DFT results

formula  symmetry  functional  calculated VBM–CBM gap [eV]
CaAgTeBr  R-3m  HSE06 hybrid DFT  2.59
Sr2Fe2Ge2C  C2/m  r2SCAN meta-GGA  0.00
EuCm3V4O16  C222  r2SCAN meta-GGA  0.21
KBa2CeF8  I-4m2  r2SCAN+U  2.04